Within HISS, a twofold-coordinated N with a dangling bond (bonded to two Si) near the Si₃N₄/Si(001) interface (0.0 Å into the Si from interface 2, total charge -1, reaction: N-H + H in a bond of the channel → bare N + H2) (remark: one path at one site in one model; the bonds that change differ from those named; not checked against measurements) is found to have an energy of the initial state relative to the neutral dangling bond alone, H2 in the gas and an electron at the conduction edge of Si of -1.65 eV and an energy of the transition state relative to the neutral dangling bond alone, H2 in the gas and an electron at the conduction edge of Si of -0.30 eV.